Simulation summary

formula	space group	case	functional	result
CoPd3Cu2Sn6	P-3m1	-2% uniaxial strain along [0001]	r2SCAN	calculated energy gap 0.00 eV
hexagonal Al3C3Sc	P63/mmc, No. 194	+2.25% (0001) biaxial strain	r2SCAN	(0001) out-of-plane strain -0.914 %